DFT results

Within CHGNet 0.3.0 (machine-learned potential), Sn3SSeTe (space group I4mm) (-1% biaxial strain in the (100) plane) is found to have an E_strained − E_unstrained of 0.257 meV per atom and an average in-plane stress (tensile positive) of -0.127 GPa.

Within GFN1-xTB (tight binding), Ga5AlP5As (space group Cm) (-0.5% biaxial strain in the (001) plane) is found to have an E_strained − E_unstrained of 0.392 meV per atom and an average in-plane stress (tensile positive) of -0.529 GPa.

Within PET-OMat-S (machine-learned potential), ordered In0.2Ga0.8N (space group #160) ((0001)-plane biaxial strain: -1.5%) is found to have an E_strained − E_unstrained of 6.335 meV per atom and an average in-plane stress (tensile positive) of -5.498 GPa.

Within MS2, ordered Sn0.75Si0.25 (space group #115) (under uniaxial strain of -0.8% in the [110] direction) is found to have an E_strained − E_unstrained of 0.350 meV per atom and a uniaxial stress (tension positive) of -0.443 GPa.

ordered Mg0.5Zn0.5O (space group #156) ([1-100], [11-20] shear strain component = +4.5%) was studied in rigid-ion Morse (force field), where its E_strained − E_unstrained equals 2.412 meV per atom and its shear stress component equals 1.438 GPa.

Within PBE, Li6PBi (space group #187) ((0001)-plane biaxial strain: -0.75%) is found to have an E_strained − E_unstrained of 0.647 meV per atom and an average in-plane stress (tensile positive) of -0.739 GPa.

Si4Ge3Sn (space group Pm) (-1.5% biaxial strain in the (100) plane) was studied in PET-MAD-S 1.6 (machine-learned potential), where its E_strained − E_unstrained equals 5.457 meV per atom and its average in-plane stress (tensile positive) equals -2.672 GPa.

MnFeNi2P2 (space group Pmn21) (-2% uniaxial strain along [100]) was studied in PET-OMat-S (machine-learned potential), where its E_strained − E_unstrained equals 2.178 meV per atom and its uniaxial stress (tension positive) equals -3.039 GPa.

A sheet of BiInBr6 (+1.2% in-plane biaxial strain) was studied in PET-MAD-S 1.6+D3(BJ) (machine-learned potential), where its E_strained − E_unstrained equals 1.048 meV per atom and its mean in-plane stress (σxx + σyy)/2 (negative in compression) equals 0.259 N/m.

Within PET-MAD-S 1.6+D3(BJ) (machine-learned potential), D019 Ti3Ga (space group P63/mmc) (+1.5% uniaxial strain along [11-20], other dimensions held) is found to have an E_strained − E_unstrained of 2.044 meV per atom and a uniaxial stress (tension positive) of 2.745 GPa.

BiNb2SbS4 (space group P-3m1) (+1% biaxial strain in the (0001) plane) was studied in r2SCAN, where its E_strained − E_unstrained equals 2.683 meV per atom and its average in-plane stress (tensile positive) equals 2.047 GPa.

Pb3S2Se (space group #164) (under uniaxial strain of -0.75% in the [11-20] direction) was studied in PBEsol, where its E_strained − E_unstrained equals 0.319 meV per atom and its uniaxial stress (tension positive) equals -0.472 GPa.

Within PET-OMAD-S+D3(BJ) (machine-learned potential), Ga2AlAs3 (space group #156) ((0001)-plane biaxial strain: +3%) is found to have an E_strained − E_unstrained of 18.07 meV per atom and an average in-plane stress (tensile positive) of 4.169 GPa.

Within CHGNet 0.3.0 (machine-learned potential), a sheet of ordered Hf0.5Ti0.5Se2 (+2.25% in-plane biaxial strain) is found to have an E_strained − E_unstrained of 3.735 meV per atom and a mean in-plane stress (σxx + σyy)/2 (negative in compression) of 0.672 N/m.

Sn2SiGe3 (space group #44) (+1% equibiaxial strain in (001), other strain components zero) was studied in GFN1-xTB (tight binding), where its E_strained − E_unstrained equals 2.534 meV per atom and its average in-plane stress (tensile positive) equals 1.471 GPa.

Sc2TaNbO8 (space group #3) (under uniaxial strain of -0.75% in the [001] direction) was studied in PBEsol, where its E_strained − E_unstrained equals 0.492 meV per atom and its uniaxial stress (tension positive) equals -1.572 GPa.

GeBi4Te7 (space group P-3m1) (+4.5% shear strain between [11-20] and [1-100]) was studied in GFN1-xTB (tight binding), where its E_strained − E_unstrained equals 4.994 meV per atom and its shear stress component equals 1.202 GPa.

Within PBE, Ba2SrTi3O9 (space group Cm) (+1% biaxial strain in the (001) plane) is found to have an E_strained − E_unstrained of 1.755 meV per atom and an average in-plane stress (tensile positive) of 2.449 GPa.

Within PBEsol, alpha-TeO2 (space group #92) (uniaxial strain ∥ [110]: -3.6%, transverse dimensions constant) is found to have an E_strained − E_unstrained of 9.191 meV per atom and a uniaxial stress (tension positive) of -5.652 GPa.

Li2Ag3 (space group #139) ((001)-plane biaxial strain: +0.8%) was studied in PBEsol, where its E_strained − E_unstrained equals 0.292 meV per atom and its average in-plane stress (tensile positive) equals 0.482 GPa.

ilmenite-type NiTiO3 ((0001)-plane biaxial strain: -1.2%) was studied in rigid-ion Morse (force field), where its E_strained − E_unstrained equals 4.015 meV per atom and its average in-plane stress (tensile positive) equals -5.226 GPa.

Within MACE-MPA-0 (machine-learned potential), Co3Mn (space group #221) ((001)-plane biaxial strain: -0.5%) is found to have an E_strained − E_unstrained of 0.303 meV per atom and an average in-plane stress (tensile positive) of -0.884 GPa.

ordered Al0.5Ga1.5O3 (space group #146) (+2% equibiaxial strain in (0001), other strain components zero) was studied in GFN1-xTB (tight binding), where its E_strained − E_unstrained equals 8.768 meV per atom and its average in-plane stress (tensile positive) equals 6.521 GPa.

Within rigid-ion Morse (force field), Zn2SnSiO6 (space group #146) ((0001)-plane biaxial strain: +1.2%) is found to have an E_strained − E_unstrained of 3.811 meV per atom and an average in-plane stress (tensile positive) of 4.926 GPa.